DFT results

platinum disulphide (PtS<sub>2</sub>), neutral S-site vacancy (V<sub>S</sub>) in a sheet, calculated in a cell of 36 atoms by mBEEF (remark: doubtful) -> electron affinity 5.14 eV
(010)-oriented orthorhombic MgCdS<sub>2</sub> surface (Pmmn, No. 59), 13.2 Å thick layer by MS2 -> electron affinity 3.85 eV
(110)-oriented tetragonal MgZrN<sub>2</sub> surface (I4<sub>1</sub>/amd, No. 141), 4.7 Å thick layer by mTASK -> electron affinity 1.69 eV
Mg2Zn3SSe4 (Cm), (010) surface, 8.1 Å film by MS1 -> electron affinity 3.29 eV